Calculated properties

Crystal; Symmetry; Case; Functional; Remark; Result
LuOH; F-43m; -; MACE-MPA-0 (machine-learned potential); -; "shear modulus (Hill average) 82.81 GPa; Young's modulus (Hill average) 206.6 GPa; elastic constant C11 274.7 GPa; elastic constant C12 67.14 GPa; elastic constant C44 71.17 GPa; Poisson's ratio (Hill average) 0.247"
molybdenum chromium indium boride (MoCr2InB4); Pmmm; -; PET-OMat-S (machine-learned potential); -; "shear modulus (Hill average) 71.67 GPa; Young's modulus (Hill average) 190.4 GPa; Poisson's ratio (Hill average) 0.329; longitudinal speed of sound in a polycrystal 6.210 km/s; transverse speed of sound in a polycrystal 3.138 km/s; elastic Debye temperature 482.8 K"
Pb6CdSnTe8; P2/m; -; SevenNet-0 (machine-learned potential); -; "shear modulus (Hill average) 18.17 GPa; Young's modulus (Hill average) 46.88 GPa; Poisson's ratio (Hill average) 0.290; longitudinal speed of sound in a polycrystal 2.848 km/s; transverse speed of sound in a polycrystal 1.549 km/s; elastic Debye temperature 158.5 K"
V11Fe; Immm; -; PET-OMat-S (machine-learned potential); -; "shear modulus (Hill average) 26.76 GPa; Young's modulus (Hill average) 76.47 GPa; Poisson's ratio (Hill average) 0.429; longitudinal speed of sound in a polycrystal 5.744 km/s; transverse speed of sound in a polycrystal 2.026 km/s; elastic Debye temperature 290.9 K"
CoPd7; Fm-3m; -; PET-OMat-S (machine-learned potential); -; "shear modulus (Hill average) 52.17 GPa; Young's modulus (Hill average) 140.9 GPa; elastic constant C11 192.9 GPa; elastic constant C12 138.6 GPa; elastic constant C44 80.60 GPa; Poisson's ratio (Hill average) 0.350"
Ru5RhAl6; Cmmm; -; PET-OMat-S (machine-learned potential); -; "shear modulus (Hill average) 99.19 GPa; Young's modulus (Hill average) 254.2 GPa; Poisson's ratio (Hill average) 0.281; longitudinal speed of sound in a polycrystal 6.438 km/s; transverse speed of sound in a polycrystal 3.551 km/s; elastic Debye temperature 494.2 K"
intermetallic V3Cr2; R-3m; -; SevenNet-l3i5 (machine-learned potential); -; "shear modulus (Hill average) 44.54 GPa; Young's modulus (Hill average) 125.0 GPa; elastic constant C11 284.4 GPa; elastic constant C12 190.7 GPa; elastic constant C13 185.0 GPa; elastic constant C33 260.2 GPa"
Ga2Al2BAs5; R3m; -; SevenNet-0 (machine-learned potential); -; "shear modulus (Hill average) 29.40 GPa; Young's modulus (Hill average) 76.78 GPa; elastic constant C11 106.0 GPa; elastic constant C12 47.50 GPa; elastic constant C13 40.06 GPa; elastic constant C33 127.0 GPa"
bismuth gallium chloride (BiGaCl6); R-3; lattice parameters set to BiAlCl6 values; r²SCAN; -; "shear modulus (Hill average) 19.60 GPa; Young's modulus (Hill average) 49.41 GPa; elastic constant C11 57.28 GPa; elastic constant C12 14.64 GPa; elastic constant C13 26.09 GPa"
zirconium nickel silicide (ZrNiSi3); Cmmm; -; MACE-MPA-0 (machine-learned potential); -; "shear modulus (Hill average) 84.23 GPa; Young's modulus (Hill average) 210.7 GPa; Poisson's ratio (Hill average) 0.250; longitudinal speed of sound in a polycrystal 7.056 km/s; transverse speed of sound in a polycrystal 4.072 km/s; elastic Debye temperature 542.0 K"
intermetallic Sr4AuAg3; Pmm2; lattice parameters set to Sr4AuZn3 values; SevenNet-0 (machine-learned potential); -; "shear modulus (Hill average) 10.23 GPa; Young's modulus (Hill average) 27.50 GPa; Poisson's ratio (Hill average) 0.344; longitudinal speed of sound in a polycrystal 2.740 km/s; transverse speed of sound in a polycrystal 1.337 km/s; elastic Debye temperature 141.4 K"
magnesium mercury zinc telluride (MgHg2Zn2Te5); Imm2; -; SevenNet-0+D3(BJ) (machine-learned potential); -; "shear modulus (Hill average) 10.27 GPa; Young's modulus (Hill average) 28.55 GPa; Poisson's ratio (Hill average) 0.390; longitudinal speed of sound in a polycrystal 3.019 km/s; transverse speed of sound in a polycrystal 1.283 km/s; elastic Debye temperature 136.3 K"
hafnium tantalum silicide (Hf2TaSi2); P4/mbm; -; PET-OMat-S (machine-learned potential); -; "shear modulus (Hill average) 105.5 GPa; Young's modulus (Hill average) 261.2 GPa; elastic constant C11 324.0 GPa; elastic constant C12 100.1 GPa; elastic constant C13 107.2 GPa; elastic constant C33 233.1 GPa"
intermetallic MoRh2Co; Cmcm; -; MACE-MPA-0 (machine-learned potential); -; "shear modulus (Hill average) 136.9 GPa; Young's modulus (Hill average) 352.6 GPa; Poisson's ratio (Hill average) 0.287; longitudinal speed of sound in a polycrystal 6.443 km/s; transverse speed of sound in a polycrystal 3.518 km/s; elastic Debye temperature 490.2 K"
ruthenium antimonide (RuSb4); C2221; -; SevenNet-l3i5 (machine-learned potential); -; "shear modulus (Hill average) 19.10 GPa; Young's modulus (Hill average) 53.07 GPa; Poisson's ratio (Hill average) 0.389; longitudinal speed of sound in a polycrystal 3.730 km/s; transverse speed of sound in a polycrystal 1.589 km/s; elastic Debye temperature 180.9 K"
Ba3Sr3Pb2SiGe3; C2; -; SevenNet-0 (machine-learned potential); -; "shear modulus (Hill average) 12.25 GPa; Young's modulus (Hill average) 32.25 GPa; Poisson's ratio (Hill average) 0.316; longitudinal speed of sound in a polycrystal 2.930 km/s; transverse speed of sound in a polycrystal 1.520 km/s; elastic Debye temperature 155.1 K"
Ca4Cd2As2BiSb; Cm; -; PET-OMAD-S+D3(BJ) (machine-learned potential); -; "shear modulus (Hill average) 25.32 GPa; Young's modulus (Hill average) 64.09 GPa; Poisson's ratio (Hill average) 0.265; longitudinal speed of sound in a polycrystal 3.754 km/s; transverse speed of sound in a polycrystal 2.122 km/s; elastic Debye temperature 238.5 K"
tantalum vanadium carbide (TaV2C2); Cmc21; -; SevenNet-l3i5 (machine-learned potential); -; "shear modulus (Hill average) 92.72 GPa; Young's modulus (Hill average) 250.1 GPa; Poisson's ratio (Hill average) 0.348; longitudinal speed of sound in a polycrystal 6.474 km/s; transverse speed of sound in a polycrystal 3.122 km/s; elastic Debye temperature 473.9 K"
silver copper lead selenide (AgCu2PbSe4); I-42m; -; SevenNet-l3i5 (machine-learned potential); -; "shear modulus (Hill average) 10.06 GPa; Young's modulus (Hill average) 28.34 GPa; elastic constant C11 58.37 GPa; elastic constant C12 47.09 GPa; elastic constant C13 48.54 GPa; elastic constant C33 64.90 GPa"
intermetallic TiCdMg2; P4/mmm; -; PET-MAD-S 1.6 (machine-learned potential); -; "shear modulus (Hill average) 29.82 GPa; Young's modulus (Hill average) 77.23 GPa; elastic constant C11 78.67 GPa; elastic constant C12 59.47 GPa; elastic constant C13 49.53 GPa; elastic constant C33 90.38 GPa"
TiFe5B2; Immm; -; PET-OMat-S (machine-learned potential); -; "shear modulus (Hill average) 75.13 GPa; Young's modulus (Hill average) 198.1 GPa; Poisson's ratio (Hill average) 0.318; longitudinal speed of sound in a polycrystal 6.400 km/s; transverse speed of sound in a polycrystal 3.306 km/s; elastic Debye temperature 502.8 K"
AuGa2PSe2; I-4m2; -; PET-OMAD-S (machine-learned potential); -; "shear modulus (Hill average) 26.38 GPa; Young's modulus (Hill average) 70.29 GPa; elastic constant C11 105.0 GPa; elastic constant C12 39.25 GPa; elastic constant C13 60.31 GPa; elastic constant C33 102.7 GPa"
intermetallic Ni4AuAl3; P4/mmm; -; PET-OMat-S (machine-learned potential); -; "shear modulus (Hill average) 58.29 GPa; Young's modulus (Hill average) 156.2 GPa; elastic constant C11 244.3 GPa; elastic constant C12 95.47 GPa; elastic constant C13 148.9 GPa; elastic constant C33 187.5 GPa"
AlAs4In5Sb2; P3m1; -; GGA-PBEsol; -; "shear modulus (Hill average) 24.21 GPa; Young's modulus (Hill average) 62.86 GPa; elastic constant C11 87.49 GPa; elastic constant C12 36.42 GPa; elastic constant C13 30.28 GPa; elastic constant C33 98.99 GPa"
ZrIr7; Fm-3m; -; GFN1-xTB (tight binding); -; "shear modulus (Hill average) 94.64 GPa; Young's modulus (Hill average) 240.4 GPa; elastic constant C11 271.2 GPa; elastic constant C12 125.4 GPa; elastic constant C44 112.7 GPa; Poisson's ratio (Hill average) 0.270"
iron nickel germanide (Fe6NiGe); P4/mmm; -; PET-OMat-S (machine-learned potential); doubtful: it relaxed to a cell whose proportions differ from the given one's by over 8%; "shear modulus (Hill average) 46.37 GPa; Young's modulus (Hill average) 126.0 GPa; elastic constant C11 196.9 GPa; elastic constant C12 122.5 GPa; elastic constant C13 141.3 GPa; elastic constant C33 148.6 GPa"
intermetallic Mg2CuAl; P63/mmc; -; SevenNet-l3i5 (machine-learned potential); -; "shear modulus (Hill average) 23.11 GPa; Young's modulus (Hill average) 62.04 GPa; elastic constant C11 102.7 GPa; elastic constant C12 64.07 GPa; elastic constant C13 40.35 GPa; elastic constant C33 99.38 GPa"
intermetallic Hf5Mn4Fe; P4/mmm; -; LDA; doubtful; "shear modulus (Hill average) 75.57 GPa; Young's modulus (Hill average) 200.6 GPa; elastic constant C11 346.6 GPa; elastic constant C12 114.1 GPa; elastic constant C13 118.0 GPa; elastic constant C33 349.9 GPa"
intermetallic TiFeIr6; P-6m2; -; SevenNet-0 (machine-learned potential); not the ground state; "shear modulus (Hill average) 65.34 GPa; Young's modulus (Hill average) 182.7 GPa; elastic constant C11 382.2 GPa; elastic constant C12 259.5 GPa; elastic constant C13 236.8 GPa; elastic constant C33 462.2 GPa"
Ge2Mo3SiZr3; P-62m; -; MACE-MPA-0 (machine-learned potential); -; "shear modulus (Hill average) 90.30 GPa; Young's modulus (Hill average) 233.3 GPa; elastic constant C11 317.2 GPa; elastic constant C12 146.5 GPa; elastic constant C13 117.9 GPa; elastic constant C33 287.0 GPa"
intermetallic LaMn2; Fd-3m; -; HISS; "not the ground state; doubtful"; "shear modulus (Hill average) 17.65 GPa; Young's modulus (Hill average) 46.35 GPa; elastic constant C11 56.78 GPa; elastic constant C12 33.60 GPa; elastic constant C44 23.40 GPa; Poisson's ratio (Hill average) 0.313"
lanthanum nickel tantalum oxide (LaNi2TaO6); R3; -; r²SCAN; -; "shear modulus (Hill average) 60.62 GPa; Young's modulus (Hill average) 159.9 GPa; elastic constant C11 252.7 GPa; elastic constant C12 127.8 GPa; elastic constant C13 97.81 GPa"